First-principles data

Formula & Space group & Functional & Remark & Magnetic moment per atom [μB per atom] \\
\hline
Ag2CuSnS4 & I-42m & r2SCAN+rVV10 & - & 0.00 \\
magnesium cadmium telluride Mg2CdTe3 & P3m1 & r2SCAN+rVV10 & - & 0.00 \\
Hf2Ge & I4/mcm & PBEsol & - & 0.00 \\
calcium vanadium oxide Ca2VO4 & I4/mmm & r2SCAN+U & the magnetic order is undecided & 0.00 \\
MnRh5Zn6 & Immm & r2SCAN & - & 0.00 \\
intermetallic Ti5VCo4 & P4/mmm & r2SCAN & - & 0.13 \\
intermetallic MgNiIn4 & I4/mcm & r2SCAN & - & 0.00 \\
ordered Hf0.5Ti1.5C & R-3m & r2SCAN & - & 0.00 \\
ZnGa2SiAs4 & I-42m & HSE06 & - & 0.00 \\
CaPd2Au4 & I4/mmm & r2SCAN & - & 0.00 \\
BaPd2SnSb & P21/m & r2SCAN & - & 0.00 \\
CrRh7Se36Cl24 & P1 & r2SCAN+rVV10 & the magnetic order is undecided & 0.04 \\
intermetallic ErTl7 & P4/mmm & r2SCAN+rVV10 & 4f moments left out & 0.00 \\
Zr7GeV16O56 & R-3 & r2SCAN & - & 0.00 \\
intermetallic Mg3Pt4Ga & I4/mmm & r2SCAN & - & 0.00 \\
ordered AgAlTe0.125S1.875 & C2 & r2SCAN & - & 0.00 \\
Ba16Mn7GeO32 & C2/m & r2SCAN+U & the magnetic order is undecided & 0.05 \\
cerium hafnium oxide CeHf7O16 & Fm-3m & r2SCAN0 & - & 0.00 \\
BaSrAuN & Cmcm & r2SCAN & - & 0.00 \\
Nb2O2(Se2O5)(SeO3)2 & Pc & HSE06 & - & 0.00 \\
intermetallic LiCu3 & Cmmm & r2SCAN & - & 0.00 \\
lanthanum scandium ruthenium oxide La17Sc6RuO36 & P1 & r2SCAN & the magnetic order is undecided & 0.08 \\
intermetallic GdNiIn & P-62m & r2SCAN & - & 2.49 \\
scandium zinc nitride Sc3ZnN & R-3c & r2SCAN & - & 0.00 \\